Si in No. 227, in shear on (111) along [-1-12], other stresses relaxed | r²SCAN (remark: past the first instability in r2SCAN) | shortest Si–Si bond length at peak stress among bonds present in the unstrained crystal 2.3 angstrom | longest Si–Si bond length at peak stress (bonds as defined in the unstrained crystal) 2.43 angstrom
SiC in No. 186, silicon occupying the carbon site at a triple Shockley fault with (5,3) stacking on the (0001) plane, 4H polytype, Zhdanov numbers counted towards the Si face, charge 0 | r²SCAN (VASP) | shortest Si–Si neighbour distance d_min on the site closest to the plane of the fault 2.146 angstrom | off-center displacement of Si at the site closest to the fault plane 0.02 angstrom | nearest-neighbor Si–Si distance far from the fault 2.146 angstrom | distance of the Si atom from its ideal site in the bulk-like region far from the fault 0.02 angstrom | relaxation volume at a bulk-like site far from the fault plane 15.7 Å³
MoSi₂ in No. 139, C11b structure, under a constant hydrostatic pressure of 8 GPa, in shear on (110) along [1-11], other stresses relaxed, stress and strain counted from the hydrostatic state | r²SCAN | shortest Si–Si bond length at peak stress among bonds present in the unstrained crystal 2.47 angstrom | longest Si–Si bond length at peak stress (bonds as defined in the unstrained crystal) 2.94 angstrom | shortest Mo–Si bond length at peak stress among bonds present in the unstrained crystal 2.5 angstrom | d_max(Mo–Si) at peak stress over pairs that are neighbors at zero strain 2.88 angstrom
CoSi₂ in No. 225, fluorite-type structure, in tension along [210], other stresses relaxed | r²SCAN (remark: past the first instability in r2SCAN) | shortest Si–Si bond length at peak stress among bonds present in the unstrained crystal 2.41 angstrom | longest Si–Si bond length at peak stress (bonds as defined in the unstrained crystal) 3.60 angstrom | shortest Co–Si bond length at peak stress among bonds present in the unstrained crystal 2.36 angstrom | d_max(Co–Si) at peak stress over pairs that are neighbors at zero strain 2.65 angstrom
tetragonal WSi2 in I4/mmm | rev-vdW-DF2 | d_min(Si-Si) 2.595 angstrom | minimum Si-W distance 2.624 angstrom | d_min(W-W) 3.226 angstrom
TiSi₂ (C54) (110) twin boundary, with a the shortest axis and c the longest | r²SCAN (remark: a lower structure may exist) | smallest distance between two Si atoms 2.33 angstrom | minimum Si-Ti distance 2.53 angstrom | smallest distance between two Ti atoms 3.12 angstrom
NiSi in No. 62, MnP-type structure, axes b < a < c, in uniaxial strain normal to (100), lateral lattice held | r²SCAN | shortest Si–Si bond length at peak stress among bonds present in the unstrained crystal 2.88 angstrom | longest Si–Si bond length at peak stress (bonds as defined in the unstrained crystal) 2.88 angstrom
gaseous Si5H12⁺, doublet, cation of: neopentasilane | ωB97X-D3(BJ) | shortest Si-Si distance (center to ligand) 2.340 Å | longest Si-Si distance (center to ligand) 2.423 Å | smallest Si-Si-Si angle (at the central atom) 77 degrees | largest Si-Si-Si angle (at the central atom) 124 degrees
C40 VSi₂ in No. 180 | rev-vdW-DF2 | d_min(Si-Si) 2.479 angstrom | minimum Si-V distance 2.502 angstrom | d_min(V-V) 3.113 angstrom
Zr2Si in I4/mcm | rev-vdW-DF2 | d_min(Si-Si) 2.649 angstrom | minimum Si-Zr distance 2.817 angstrom | d_min(Zr-Zr) 2.940 angstrom